Calculated properties

## Ru2MgLaGe2 in P4mm, no. 99, Mössbauer signal from 99Ru nuclei
r2SCAN meta-GGA results
isomer shift against Ru metal (Ru): -0.47 mm/s
quadrupole coupling (Ru): 0.38 mm/s
field gradient Vzz (Ru): 4.85 ×10²¹ V/m²
field gradient's asymmetry (Ru): 0.29

## C20H16N2O8 in P-1, no. 2
r2SCAN+rVV10 results
bulk modulus: 14 GPa

## TiGd4O4Se4 in C2/m, no. 12, Mössbauer signal from 155Gd nuclei
r2SCAN meta-GGA results
mean isomer shift against a source in SmPd3: 0.54 mm/s

## CuPSe3 in C2/m, no. 12
r2SCAN+rVV10 results
energy above hull: 0.0 meV/atom
cohesive energy: 3.29 eV/atom
density: 4.91 g/cm³

## Al4Rh5Mn in P4/mmm, no. 123
r2SCAN meta-GGA results
unscreened plasma energy of free electrons: 4.09 eV
least unscreened plasma energy over polarisations: 3.64 eV
lowest plasmon: 19.65 eV
sunlight absorbed by an opaque piece: 46 %
daylight through a 10 nm film: 27 %
width of hyperbolic range: 0.00 eV

## PtNi3Zr2Si4 in P-4m2, no. 115
r2SCAN meta-GGA results
interband ε2 (3 eV): 17
interband ε2 (5 eV): 9.3

## Li2CaPuCl8 in P-1
r2SCAN+rVV10 results
energy above hull: 47 meV/atom
cohesive energy: 3.90 eV/atom
density: 3.09 g/cm³
formation energy with spin-orbit coupling: -2.270 eV/atom

## USm6S12 in R-3, no. 148
r2SCAN+rVV10 results
hole mass (in the ab plane): 3.2 m_e
hole mass (along c): 6.7 m_e